1. adsorbed tungsten cluster of 6 atoms on clean monoclinic WO₃(001), lowest-energy structure found, unreacted with the surface: r²SCAN+rVV10 (remark: this method missed its lab check; may include a change of the surface itself; an atom lies within the surface; includes the cost of raising sunken adatoms to the surface; rests on an intact structure that is metastable against reacting with the surface) binding energy per atom against isolated adatoms (positive if bound) -0.42 eV, energy to detach one atom as an isolated adatom -0.47 eV
2. a 6-atom Bi cluster on bare β-Si3N4(0001), lowest form found, unreacted with the surface: r²SCAN+rVV10 (remark: this method missed its lab check; a larger cell may hold a lower, longer shape; the surface is metastable, as it has a lower form) binding energy per atom against isolated adatoms (positive if bound) 0.77 eV, energy to detach one atom as an isolated adatom 1.40 eV, binding energy per atom against free atoms (positive if bound) 3.60 eV, energy to split into adsorbed clusters of 4 and 2 atoms 0.42 eV, energy to split into adsorbed clusters of 3 and 3 atoms 0.13 eV
3. Cu_2 cluster on bare TaN(100) with a distorted cubic structure of the substrate, lowest-energy structure found, unreacted with the surface: RPBE (remark: the same calculation in r2SCAN+rVV10 missed its lab check; a soft, vacancy-free slab, unlike the real crystal) binding energy per atom against isolated adatoms (positive if bound) 0.18 eV, energy to detach one atom as an isolated adatom 0.36 eV
4. Rh_2/C54-TiSi₂(001) (bare), lowest-energy configuration found, surface reaction allowed: RPBE (remark: the same calculation in r2SCAN+rVV10 missed its lab check; may include a change of the surface itself; it reacts with the surface, and a lower structure may well be missing; the thin slab distorts; the surface is metastable, as it has a lower form) binding energy per atom against isolated adatoms (positive if bound) 0.07 eV, energy per atom relative to the bulk metal -1.52 eV, binding energy per atom against free atoms (positive if bound) 6.51 eV